gaseous MgCp(SiH3) (name: (cyclopentadienyl)(silyl)magnesium) was studied in ωB97X-D3(BJ), where its Mg–C distance (center to ligand) equals 2.315 Å, its Mg–Si interatomic distance equals 2.538 Å and its cyclopentadienyl–magnesium–silicon angle equals 180 degrees.